Calculated properties

We ran r²SCAN on Cu2Cd3Ni2O8 (space group C2/m) and found that its volumetric mass density is 6.87 g/cm^3, its energy above the convex hull of competing phases is 100 meV/atom and its cohesive energy is 3.84 eV/atom.

We ran r²SCAN on MgMn4O8 (space group Cm) and found that its average volume per atom is 10.2 Å³ per atom.

When BiAuBr6 (space group #2) is calculated with HSE06, the calculated band gap is 2.14 eV.

We ran GGA-PBE on Nb3Co2Si3 (space group #63) and found that its volumetric mass density is 7.13 g/cm^3, its cohesive energy is 6.28 eV/atom and its density of states at the Fermi level is 0.63 per eV per atom.

We ran r²SCAN on Li3Nb2B6 (space group #187) and found that its enthalpy of formation is -0.53 eV/atom.

When Ti2SBr2 (space group #12) (double counting: following, kelvin: 600) is calculated with PBEsol+DMFT at 600 K, the magnetic-ion PDOS normalized to the total DOS at the poorer DMFT gap edge (0 when the gap is absent or determined by a wide band) is 0.0 %.

When ReO3 (space group Pmmm) is calculated with GGA-PBEsol, the net magnetization is 0.00 μB per atom.

We ran r2SCAN+rVV10 on Cs2CoCrS4 (space group #12) and found that its energy gain of noncollinear order over the lowest collinear state is 0.0 meV per magnetic atom, its noncollinear stabilization energy with the crystal structure held fixed is 0.0 meV per magnetic atom, its noncoplanar energy gain ΔE vs. the lowest collinear or coplanar spin arrangement is 0.0 meV per magnetic atom, its energy gain of the lowest magnetic state found (collinear or noncollinear) over the trial's own order is 0.0 meV per magnetic atom, its net magnetic moment per magnetic atom with unconstrained spin directions is 0.00 μB and its net magnetization after relaxing the spin orientations is 0.00 T.

We ran GGA-PBE on Dy2Ni3B6 (space group #65) (remark: 4f levels left out) and found that its calculated band gap is 0.00 eV.

We ran PBE+U on Cs2MnF5 (space group #36) and found that its enthalpy of formation is -2.98 eV/atom.

We ran r²SCAN on LuRe2 (space group #227) and found that its enthalpy of formation is -0.31 eV/atom.

When VOCl (space group #59) is calculated with GGA-PBE, the volumetric mass density is 3.02 g/cm^3, the energy above the convex hull of competing phases is 29 meV/atom and the cohesive energy is 5.12 eV/atom. As measured, it has a density of 3.44 g/cm³ (FeOCl type, 298 K, pycnometer).